Calculated properties

low-density a-InGaZnO4 model with ρ = 4.75 g·cm⁻³, Ga atom (neighbours O at 1.83, 1.89 and 1.90 Å; H at 1.55 Å; nearest metal Zn at 3.06 Å; 1.55 Å from the defect) at interstitial H (charge -1; as H on metal; nearest metals Ga at 1.6 Å, In at 2.9 Å, Zn at 2.9 Å, In at 3.1 Å and Zn at 3.1 Å) by HSE06 on r²SCAN geometries (remark: such values missed their lab check; a learned potential made the glass; the structure isn't a minimum in HSE06; usually not the lowest form at this charge; includes a lasting rearrangement of the glass) -> C_Q (e²qQ/h) of ⁷¹Ga -26.4 MHz, asymmetry parameter of the nuclear quadrupole interaction 0.37